DFT results

* FeBiTl2O6 in C2/c: r2SCAN+U hole effective mass along b 3.5 m0, hole eff. mass (16° from ab-plane normal) 5.2 m0, hole effective mass at 16° from the a axis 11 m0
* C11H14BCoF4 in Cc: r2SCAN+rVV10 mh* at 2° from [10−1] 7.1 m0, hole effective mass along b 40 m0
* Sc2LiCl6 in R3: r²SCAN effective mass of holes in the a–b plane 6.3 m0, hole effective mass along the c axis 1.4 m0
* CuCrO4 in Imma: r2SCAN+rVV10 hole effective mass along the c axis 2.9 m0, hole effective mass along b 3.7 m0, effective hole mass parallel to a 5.7 m0